YNi2B2C (I4/mmm) / GGA-PBE / average volume per atom: 10.9 Å3/atom
rock-salt InSe (Fm-3m), at 1 GPa / PBE+SOC / average volume per atom: 26.1 Å3/atom